Calculated properties

AsGa, Pd on the Ga site, charge state -1 by HSE (remark: rough, as its electronic state depends on the k-points; rough, as an atom is too loosely held to be harmonic; the force constants are rough) => Pd–As bond-stretching force constant (4 nearest As neighbours) 5.8 eV/Å²